Zr4Al2CN [P312] by PET-OMat-S (machine-learned potential) -> formation energy per atom -0.93 eV/atom